Simulation summary

- 2H-SiC [P63mc]: r²SCAN (remark: doubtful: it includes the strain energy of another functional's geometry) total energy with respect to the R3m structure 4.06 meV per atom
- wurtzite zinc sulphide [P6₃mc]: PET-OMat-S (machine-learned potential) total energy with respect to the R3m structure 1.88 meV per atom